formula  case  theory  remark  transition-state energy relative to the adsorbed reactant [eV]
reaction Ru(EtCp)(dmpd)* → Ru(dmpd)* + (EtCp)* on Ru(0001) precovered with 7.5 CO per nm²  1.59 nm² cell, dmpd: 2,4-dimethylpentadienyl  optB88-vdW//rev-vdW-DF2  the same calculation in rev-vdW-DF2 missed its lab check on clean surfaces' barriers; a lower path may have been missed; the saddle is mainly another motion than the bond's breaking  0.85
dissociation of adsorbed MoOCl₃ into adsorbed MoCl₃ and O on CO-precovered Mo(110) (10.7 CO per nm²)  1.12 nm² cell  r²SCAN+rVV10//rev-vdW-DF2  the same calculation in rev-vdW-DF2 missed its lab check on clean surfaces' barriers; an adsorbed state may be short-lived; it may split as it lands; the saddle has no imaginary mode on a rigid slab; an earlier saddle may be higher; the top lies below the separated reactants or products  -0.04
dissociation of adsorbed HCOOH into adsorbed COOH and H on CH₂CHCH₂-precovered Rh(111) (3.0 CH₂CHCH₂ per nm²)  1.01 nm² cell  RPBE//rev-vdW-DF2  the reactant is unbound in this method, so this means little  0.56
surface reaction Co(CH₃NC(CH₃)NCH₂)_ads → Co_ads + CH₃NC(CH₃)NCH₂_ads on Co/Si-terminated CoSi₂(110)  -  rev-vdW-DF2  this method missed its lab check; an earlier saddle may be higher  0.28
CHC(ads) → CH(ads) + C(ads) on Al-terminated NiAl(100)  -  rev-vdW-DF2  this method missed its lab check  1.52
reaction Ir(hfac)(CO)₂* → Ir(hfac)(CO)* + CO* on Ir(111) precovered with 7.4 Si per nm²  1.61 nm² cell, hfac: hexafluoroacetylacetonate  optB88-vdW//rev-vdW-DF2  the same calculation in rev-vdW-DF2 missed its lab check on clean surfaces' barriers; the surface itself rearranges; the barrier may be too high, as the path starts above the reactants' lowest state  1.83
decomposition of adsorbed Hf(HCl)(NH₂)Cl₂ to adsorbed Hf(NH₂)Cl₂ and adsorbed HCl on Hf/N-terminated HfN(100)  -  optB88-vdW//rev-vdW-DF2  the same calculation in rev-vdW-DF2 missed its lab check; freeing the products takes more than this barrier; a reactant or product has no intact minimum; further bonds break past the saddle  0.26